transition-state theory on HSE06-D3(BJ)//r2SCAN+rVV10 gives the reaction Cl* + H* → HCl(g) (recombinative desorption; both atoms leave one Si atom) with both atoms from the first of two neighbouring top atoms that aren't dimerised (SiH-Cl and SiH-H) on otherwise H-saturated Si(001)(2×1) (2.36 nm² cell) (remark: r2SCAN+rVV10 missed its lab check on barriers) a log10(k/s⁻¹) at 400 °C of -5.7, a log10(k/s⁻¹) at 600 °C of -1.2, a log10(k/s⁻¹) at 800 °C of 1.6 and a log10(k/s⁻¹) at 1000 °C of 3.6.